{"compound": "Zn₂MgN₂", "space_group": "P3̄m1", "system": "iron-for-magnesium substitution", "method": "r²SCAN with HSE06 band edges", "remark": "further charges may be stable", "classical hole capture barrier from the configuration coordinate diagram (initial charge 0) [eV]": 0.29}
{"compound": "Sr5Ti2N6", "space_group": "C2/c", "system": "Nb on Ti's site", "method": "r²SCAN with HSE06 band edges", "remark": "further charges may be stable", "classical hole capture barrier from the configuration coordinate diagram (initial charge 0) [eV]": 1.11}
{"compound": "Zn₂Li₃SbO₆", "space_group": "C2/m", "system": "tungsten-for-antimony substitution", "method": "r²SCAN with HSE06 band edges", "classical hole capture barrier from the configuration coordinate diagram (initial charge 0) [eV]": 1.39}
{"compound": "WYN₃", "space_group": "P2₁/m", "system": "manganese-for-tungsten substitution", "method": "r²SCAN with HSE06 band edges", "remark": "further charges may be stable", "classical barrier for electron capture by multiphonon emission at a center of charge 0 [eV]": 0.15}
{"compound": "NbInO₄", "space_group": "C2/m", "system": "niobium-on-indium antisite", "method": "r²SCAN with HSE06 band edges", "classical hole capture barrier from the configuration coordinate diagram (initial charge +1) [eV]": 4.25}
{"compound": "Sn₇TiO₁₆", "space_group": "Immm", "system": "titanium interstitial", "method": "r²SCAN with HSE06 band edges", "classical hole capture barrier from the configuration coordinate diagram (initial charge +3) [eV]": 0.29}
{"compound": "K₂TeO₃", "space_group": "P3̄", "system": "niobium-for-tellurium substitution", "method": "r²SCAN with HSE06 band edges", "classical hole capture barrier from the configuration coordinate diagram (initial charge 0) [eV]": 0.10}
{"compound": "ilmenite-type NbLiO₃", "system": "chlorine-for-oxygen substitution", "method": "r²SCAN with HSE06 band edges", "classical hole capture barrier from the configuration coordinate diagram (initial charge 0) [eV]": 1.87}
{"compound": "ZrHf₇O₁₆", "space_group": "P1̄", "system": "niobium-for-hafnium substitution, site multiplicity 2, Wyckoff letter i, coordinates 0.33, 0.09, 0.97", "method": "r²SCAN with HSE06 band edges", "classical hole capture barrier from the configuration coordinate diagram (initial charge 0) [eV]": 2.81}
{"compound": "triclinic Mg₂B₂O₅", "system": "germanium-for-boron substitution, site multiplicity 2, Wyckoff letter i, coordinates 0.16, 0.12, 0.83", "method": "r²SCAN with HSE06 band edges", "remark": "further charges may be stable", "classical hole capture barrier from the configuration coordinate diagram (initial charge 0) [eV]": 0.40}
{"compound": "C₁₆H₁₀Cl₄O₆Zn", "space_group": "P1̄", "system": "fluorine-for-oxygen substitution, site multiplicity 2, Wyckoff letter i, coordinates 0.03, 0.97, 0.68", "method": "r²SCAN+rVV10 with HSE06 band edges", "remark": "further charges may be stable", "classical barrier for electron capture by multiphonon emission at a center of charge +1 [eV]": 0.36}
{"compound": "ZrSr₂O₄", "space_group": "Pbam", "system": "iron-for-zirconium substitution", "method": "r²SCAN with HSE06 band edges", "remark": "further charges may be stable", "classical barrier for electron capture by multiphonon emission at a center of charge 0 [eV]": 0.60}
{"compound": "NbMg₂N₃", "space_group": "C2/c", "system": "magnesium-on-niobium antisite", "method": "r²SCAN with HSE06 band edges", "classical barrier for electron capture by multiphonon emission at a center of charge -2 [eV]": 0.27}
{"compound": "CdCN2", "space_group": "R-3m", "system": "interstitial Cd", "method": "r²SCAN with HSE06 band edges", "remark": "further charges may be stable", "classical barrier for electron capture by multiphonon emission at a center of charge +2 [eV]": 0.21}
{"compound": "Hf₂ON₂", "space_group": "I4/mmm", "system": "iron-for-hafnium substitution", "method": "r²SCAN with HSE06 band edges", "classical barrier for electron capture by multiphonon emission at a center of charge 0 [eV]": 0.25}
{"compound": "TiBaO₃", "space_group": "Amm2", "system": "oxygen-site vacancy, Wyck. 4e, frac. coords [0.5, 0.24, 0.27]", "method": "DD-RSH-CAM", "remark": "further charges may be stable; By its imaginary polar vibration the perfect crystal would distort at 0 K, and these numbers are for the undistorted form", "classical hole capture barrier from the configuration coordinate diagram (initial charge +1) [eV]": 1.25, "peak emission energy Eem for hole capture at charge +1 (if radiative) [eV]": 2.59}
{"compound": "cubic perovskite TiSrO₃", "system": "zirconium-for-strontium substitution", "method": "DD-RSH-CAM", "remark": "further charges may be stable; The perfect crystal gains by a distortion that a defect or a carrier set off in another calculation, so it is probably unstable at 0 K, and these numbers are for the undistorted form", "classical hole capture barrier from the configuration coordinate diagram (initial charge +1) [eV]": 1.99}
{"compound": "MgBi₂O₄", "space_group": "C2/m", "system": "nickel-for-magnesium substitution", "method": "r²SCAN with HSE06 band edges", "classical barrier for electron capture by multiphonon emission at a center of charge +1 [eV]": 0.18}